Gd3CuSnS7 (P63): theory against experiment

Lattice constant a. Calculations give 9.781 Å with PBEsol and 9.873 Å with PBE+U. Experiment gives 9.8 Å (hexagonal) and 9.809 Å (hexagonal).

Density. Calculations give 5.57 g/cm³ with r²SCAN. Measurements give 5.69 g/cm³ (hexagonal, X-ray density).

Lattice constant c. Calculations give 6.288 Å with PBE+U and 6.003 Å with PBEsol. Experiment gives 6.151 Å (hexagonal).